DFT results

wurtzite gallium(III) nitride, Rh substituting for Ga, charge -1, spin 3/2, about C3v symmetry, nucleus: Ga with 4 N at 1.90 to 1.97 Å, 3.19 Å from the atom with the most spin, mean of 3 alike by r²SCAN on HSE06 geometries -> quadrupole coupling eQVzz/h of ⁶⁹Ga -13.1 MHz, net spin on the atom (in its Voronoi cell) 0.006 electrons
β-gallium(III) oxide (C2/m, No. 12), Zn substituting for Ga paired with Li at an interstitial site, charge +2, spin 1, on the Ga site with 4 O at a mean 1.84 Å, about Cs symmetry, nucleus: Ga with 6 O at 1.92 to 2.06 Å, 2.02 Å from the atom with the most spin, mean of 2 alike by DD-PBE0 on HSE06 geometries -> quadrupole coupling eQVzz/h of ⁶⁹Ga 12.1 MHz, net spin on the atom (in its Voronoi cell) -0.006 electrons
monoclinic ZrO2 (P21/c), Ga on Zr's site, charge +1, spin 1, about C1 symmetry, nucleus: Ga with 5 O at 1.89 to 2.13 Å, part of the defect, 2.13 Å from the atom with the most spin by r²SCAN on HSE06 geometries (remark: a lower, rearranged state exists) -> quadrupole coupling eQVzz/h of ⁶⁹Ga 23.6 MHz, net spin on the atom (in its Voronoi cell) -0.011 electrons